r²SCAN predicts that orthorhombic ZrFeAl (space group Imma, no. 74) has a net moment of 0.47 μB per atom. r²SCAN predicts that monoclinic Ta5Co (space group C2/m, no. 12) has a volume of 16.9 Å³ per atom. r²SCAN predicts that DyCd (space group Pm-3m) (remark: 4f moments left out) has a net moment of 0.00 μB per atom. r²SCAN gives orthorhombic ZnHf6N4 (space group Cmcm, no. 63) a density of 13.20 g/cm³, an energy above competing phases of 33 meV/atom, a cohesive energy of 6.80 eV/atom and a states at Fermi level of 0.33 per eV per atom. r²SCAN predicts that cubic Mg2Ni4C (space group Fd-3m, no. 227) has a density of 6.22 g/cm³, an energy above competing phases of 334 meV/atom, a cohesive energy of 4.06 eV/atom and a states at Fermi level of 0.70 per eV per atom. rev-vdW-DF2 predicts that NbSe5 (space group Cmcm) has a density of 5.44 g/cm³, an energy above competing phases of 48 meV/atom and a states at Fermi level of 0.28 per eV per atom. the study of doping limits (r²SCAN+rVV10, against HSE06's band edges) gives chalcopyrite CuBSe2 a n-type doping limit below the conduction-band bottom of 1.83 eV, a p-type doping limit above the valence-band top of -1.05 eV and a lower doping limit of -1.05 eV. r²SCAN gives tetragonal Cu6FeTiSe8 (0 0 1) (space group P-42m, no. 111) a surface energy of 0.48 J/m². r²SCAN gives orthorhombic La5Sn4 (space group Pnma, no. 62) a density of 6.40 g/cm³, an energy above competing phases of -1 meV/atom, a cohesive energy of 4.56 eV/atom and a states at Fermi level of 0.32 per eV per atom. r²SCAN+U predicts that orthorhombic NaV2O4 (space group Pmmn, no. 59) has a shear modulus of 43 GPa and a Young's modulus of 110 GPa. r²SCAN gives VMoC (space group P3m1) a density of 7.57 g/cm³, an energy above competing phases of 72 meV/atom, a cohesive energy of 6.33 eV/atom and a states at Fermi level of 0.47 per eV per atom. a hydrogen-like model (on r²SCAN's band mass) gives interstitial lithium in tetragonal CuIn2AsS2 (space group I-4m2, no. 119) (remark: a hydrogen-like estimate) a defect's donor level, below the conduction-band bottom of 0.01 eV and a defect's deepest level, from the nearer band edge of 0.01 eV. r²SCAN gives tetragonal Sc16Al47Si (space group I4/mmm, no. 139) a volume of 17.0 Å³ per atom. r²SCAN gives cubic Rb3SbS3 (1 0 0) (space group P2_13, no. 198) an ionization potential of 3.92 eV. DD-r²SCANH with spin-orbit coupling predicts that ferroelectric lead bismuth niobate has an excess of the least direct gap over the band gap by DD-r2SCANH of 0.45 eV. HSE gives rhombohedral Ba2SrUO6 (space group R-3, no. 148) a complexity factor of the electrons in HSE06 of 0.1, a least vertical distance from the electrons' band to the next, near its edge, in HSE06 of 0.64 eV, an assured complexity factor of the electrons in HSE06 of 0.1, an assured density-of-states mass of the electrons in HSE06 of 12.16 mₑ and a least vertical distance from the electrons' band to the next, near its edge, in HSE06, up to 5 eV of 0.64 eV. HSEsol predicts that trigonal La2SbH3 (space group P-3m1, no. 164) has a net moment of 0.00 μB per atom. r²SCAN gives rhombohedral Sc3Co7B2 (space group R-3m, no. 166) a bulk modulus of 163 GPa. RPBE gives rhombohedral PtTe (0001) (space group R-3m, no. 166) an adsorption energy of OH by RPBE of 1.03 eV, an adsorption energy of OOH by RPBE of 4.31 eV and an adsorption energy of OH less that of OOH by RPBE of -3.281 eV. r²SCAN+rVV10 gives rhombohedral TlDyS2 (space group R-3m, no. 166) a density of 6.98 g/cm³ and an energy above competing phases of -33 meV/atom. r²SCAN gives the (103) surface of CaPtAl3 (space group I4mm) a surface energy of 1.23 J/m². r²SCAN gives hexagonal yttrium orthoaluminate (21-30) (space group P6_3cm, no. 185) a surface energy of 0.98 J/m². Experimentally, CsLuCdTe3 (Cmcm) has a density of 6.106 g/cm³ (orthorhombic, calculated from X-ray cell). r²SCAN+rVV10 predicts that CsLuCdTe3 (space group Cmcm) has a density of 6.16 g/cm³, an energy above competing phases of -13 meV/atom and a cohesive energy of 3.61 eV/atom. the study of adsorption in HSE06 (starting from r²SCAN's structures) predicts that hollandite-type manganese dioxide (1 1 0) has an adsorption energy of OH by HSE06 of 1.80 eV. GGA-PBEsol gives orthorhombic Mg2ZrIr3 (1 0 0) (space group Cmmm, no. 65) a surface energy of 2.11 J/m². r²SCAN predicts that a neutral terbium-site vacancy in orthorhombic TbReB4 (space group Pbam, no. 55) (remark: 4f moments left out) has a change of the net moment by a vacancy of 0.00 μB. Experimentally, SnTe (Fm-3m) has a cohesive energy of 568 kJ/mol (heats of formation). Experimentally, SnTe (β, cubic, Fm-3m) has a density of 6.445 g/cm³. r²SCAN+rVV10 gives SnTe (space group R3m) a density of 6.40 g/cm³, an energy above competing phases of -40 meV/atom and a cohesive energy of 3.27 eV/atom. r²SCAN predicts that the (20-1) surface of Sc2SnO5 (space group C2/c) has an ionization potential of 6.33 eV. r²SCAN predicts that a neutral oxygen-site vacancy in monoclinic Sr2GaIrO6 (space group C2/m, no. 12) has a change of the net moment by a vacancy of -2 μB. r²SCAN predicts that interstitial Be in Sr6Cu3N5 (space group P42mc) (remark: with one N atom pushed out of its site, with the framework broken) has a binding energy of one added Be atom of -0.42 eV. Experiment gives CaMoO3 (Pnma) a density of 5.171 g/cm³ (perovskite type, X-ray cell volume). r²SCAN+U+rVV10 gives perovskite CaMoO3 a density of 5.14 g/cm³ and an energy above competing phases of 6 meV/atom. r²SCAN gives a dilute Zn impurity in tetragonal Ti4MoC4 (space group I4/m, no. 87) a heat of solution of Zn of 1.72 eV, a heat of solution of Zn at saturation of 1.82 eV and a change of volume by one atom of Zn of 1.1 Å³.